Simulation summary

Task: estimate the r2SCAN result for the cesium rhodium arsenide CsRh$_2$As$_2$ (I4/mmm) (r2SCAN structure).
Answer: product ρλ of resistivity and mean free path (constant mean free path, along a) 19.4 ×10⁻¹⁶ Ω m², product ρλ of resistivity and mean free path (constant mean free path, along c) 160 ×10⁻¹⁶ Ω m² and product ρλ of resistivity and mean free path (constant mean free path, from the conductivity's mean over directions) 27.4 ×10⁻¹⁶ Ω m²